We ran HISS on oxygen interstitial in a-InGaZnO4 (at a site where it rests at charge 0 as a peroxide ion, with O bonded to In at 2.12 Å, In at 2.16 Å, and O bonded to In at 2.11 Å) (remark: a learned potential made the glass; not checked against measurements, and a related check on crystals missed; one site in one model) and found that its (0/2-) CTL below the CBM is 1.54 eV and its (0/2-) CTL above the VBM is 1.91 eV.